DFT results

Crystal  Symmetry  Method  Result
cesium potassium thallium selenide (CsKTl2Se4)  I4  PBEsol  heat of formation -0.6 eV atom⁻¹
scandium bismuth ruthenium oxide (ScBi3Ru2O9)  C2/m  MACE-MPA-0 (machine-learned potential)  minimum optical phonon frequency ω_min at the Γ point (imaginary modes negative) -167.4 cm⁻¹